* BAs (F-43m) with Cd on 6.25% of the B sites (2.3×10²¹ cm⁻³), periodic array of neutral dopants, at the undoped r2SCAN lattice, no spin-orbit coupling: TASK on r2SCAN geometries (remark: not checked against measurements) rms hole–impurity matrix element times supercell volume at momentum transfer 0.93 Å⁻¹, 0.52 eV from the band edge 180 eV Å³
* heavily Be-doped GaAlAs<sub>2</sub> (P-4m2) with 3.12% substitution on the Ga sublattice (3.4×10²⁰ cm⁻³), ordered alloy, periodic array of neutral dopants, at the undoped r2SCAN lattice, no spin-orbit coupling: TASK on r2SCAN geometries (remark: not checked against measurements) rms hole–impurity matrix element times supercell volume at momentum transfer 0.48 Å⁻¹, 0.17 eV from the band edge 25 eV Å³